Calculations on a 2D slab of CdCl2-type nickel iodide (space group R-3m) (1 ML) with DFT-LDA (remark: not the ground state) yield an IP of 5.28 eV.
Calculations on Ba substituting for La in LaBC (space group I4mm) (1 in 8) with DFT (PBEsol) yield a ΔE_sub of 1.98 eV.